Simulation summary

Compound  Space group  System  Method  Remark  Result
Hf3TiBi4  Pmmn  -  HSE06+D3(BJ)  -  calculated VBM–CBM gap 0.0 eV
SrGe₂  R-3m, #166  (11-20) surface plane, 8.2 Å film  DFT-LDA  -  ionization energy 3.5 eV
Mg₇AgSi₄  Cm, #8  middle pair  GGA-PBEsol  doubtful: the reference from which the result counts may be unsound  binding energy Eb of the defect pair (negative for attraction) 0.660 eV
BaPd₂GeAs  I4/mmm, #139  -  GGA-PBEsol  doubtful  N(E) within ~0.2 eV of EF 0.399 states/eV per atom